DFT results

compound	system	theory	remark	result
α-cristobalite SiO2(101) with 4.9 Si-CH3 per nm² and adsorbed HF	molecular adsorbate, areal density 0.61 nm⁻²	rev-vdW-DF2//r²SCAN+rVV10	not checked against measurements	binding energy to the surface (negative if bound) -0.40 eV
CH3C(CH3)NH adsorbed on Rh(111)	-	r²SCAN+rVV10//rev-vdW-DF2	the same calculation in rev-vdW-DF2 missed its lab check; the slab's lower magnetic state isn't used	ΔE_ads (negative for stable adsorption) -1.89 eV; ΔEf (vs. CH4(g), NH3(g), H2(g)) 1.63 eV
CO adspecies on the Si termination of Mo3Si(110)	-	optB88-vdW//rev-vdW-DF2	the same calculation in rev-vdW-DF2 missed its lab check	ΔE_ads (negative for stable adsorption) -1.66 eV; ΔEf (vs. CH4(g), H2O(g), H2(g)) 0.98 eV
C2H6 adsorbed on Ir(211)	-	optB88-vdW//rev-vdW-DF2	the same calculation in rev-vdW-DF2 missed its lab check	ΔE_ads (negative for stable adsorption) -0.39 eV; formation energy referenced to gas-phase CH4 and H2 0.32 eV
SiMe3(OMe) adsorbed on hydroxylated α-Al2O3(0001), with 15.3 bridging OH per nm²	molecular adsorbate, areal density 0.73 nm⁻²	rev-vdW-DF2//r²SCAN+rVV10	not checked against measurements	binding energy to the surface (negative if bound) -0.66 eV
SiF3N(CH3)2 on Si-terminated tetragonal WSi2(112)	-	optB88-vdW//rev-vdW-DF2	the same calculation in rev-vdW-DF2 missed its lab check	ΔE_ads (negative for stable adsorption) -0.90 eV; formation energy relative to CH4(g), NH3(g), SiH4(g), HF(g) and H2(g) -3.68 eV
SiH4(ads) on Mo(111)	-	optB88-vdW//rev-vdW-DF2	the same calculation in rev-vdW-DF2 missed its lab check; some starts fell apart, so it may be short-lived	ΔE_ads (negative for stable adsorption) -1.29 eV
MoO2Cl2 on bare C-type (bixbyite) Y2O3(111)	molecular adsorbate, areal density 0.52 nm⁻²	rev-vdW-DF2//r²SCAN+rVV10	not checked against measurements; partly dissociated, with a bond stretched by over 18%; at best metastable, as a reacted form is lower in r2SCAN+rVV10	binding energy to the surface (negative if bound) -2.95 eV
CpH adsorbed on Ni/Si-terminated NiSi(010) (axes b < a < c)	-	RPBE//rev-vdW-DF2	the same calculation in rev-vdW-DF2 missed its lab check	ΔE_ads (negative for stable adsorption) -1.05 eV; formation energy referenced to gas-phase CH4 and H2 5.45 eV
W(NtBu)2(NMe2)2 adsorbed on hydroxylated hexagonal La2O3(0001), with 10.0 OH per nm²	molecular adsorbate, areal density 0.83 nm⁻²	HSE06-D3//r²SCAN+rVV10	not checked against measurements; one of several forms of this termination; the surface is metastable, as it has a lower form; a bond of the surface opens	binding energy to the surface (negative if bound) -1.75 eV
Cp2Ru on a clean W(110) surface	molecular adsorbate, areal density 0.88 nm⁻²	r²SCAN+rVV10	this method missed its lab check; partly dissociated, with a bond stretched by over 18%	binding energy to the surface (negative if bound) -3.02 eV
EtOH adsorbed on TiN(111), with a full layer of O in the places of the next N	molecular adsorbate, areal density 1.08 nm⁻²	vdW-DF2	not checked against measurements; the slab relaxes otherwise than in r2SCAN+rVV10; an idealized termination	binding energy to the surface (negative if bound) -1.06 eV